DFT results

Within r2SCAN+rVV10, BiSe2 (C2/m) is found to have a cell volume per atom of 27.9 Å³ per atom.

NbCa₂N₃ (No. 2) was studied in r²SCAN, where its cell volume per atom equals 13.2 Å³ per atom.

CNOF5 (Pm) was studied in the Bethe-Salpeter equation for an X-ray absorption spectrum (on r2SCAN's bands), where its X-ray absorption cross section at the first maximum of the nitrogen K edge from the Bethe–Salpeter equation equals 8.198 Mb.

Within r²SCAN, CuHf₄Si₄ (No. 12) is found to have a density of 10.07 g/cm3, an energy above the convex hull of competing phases of -9 meV per atom, a cohesive energy of 6.13 eV atom⁻¹ and a total DOS at the Fermi energy of 0.32 per eV per atom.

germanium disulfide (GeS₂) (No. 137) (gap: HSE06, wavelength: 589, thickness: 500) was studied in r2SCAN with independent particles and HSE06's gap, at long wavelengths, where its static refractive index in the independent-particle approximation equals 2.34 and its static birefringence Δn (IPA) equals 0.001. In experiments on GeS2 (amorphous), the refractive index is 2.2 (at 589 nm).

strontium fluoroiodide (SrIF) (No. 62) was studied in r2SCAN, of the electrons alone, at long wavelengths, where its refractive index equals 1.791 and its birefringence Δn equals 0.026.

Bi₃Mg₄Na₄Sb (No. 99) was studied in r2SCAN+rVV10, where its ΔHf equals -0.55 eV atom⁻¹.

Within r²SCAN, HgCsSb (No. 194) is found to have a cell volume per atom of 40.7 Å³ per atom.

Zr₂Se₃S₃ (No. 6) was studied in HSE06+D3, where its cell volume per atom equals 21.3 Å³ per atom.

Within DFT-LDA, RbIF2 (C2/m) is found to have a pressure dependence of the mean index of refraction d⟨n⟩/dP of 61.82 10⁻³ per GPa, a maximum M2 (longitudinal acoustic mode) of 116.84 10⁻¹⁵ s³/kg and a max. Brillouin FOM (n⁷p²/ρv) of 636.7 10⁻⁹ m² s/kg.

Al4CO3S (Cmc21) was studied in r²SCAN, where its cell volume per atom equals 13.5 Å³ per atom.

ZrCuLiS₃ (No. 36) was studied in r²SCAN, where its static dielectric constant κ equals 63.3.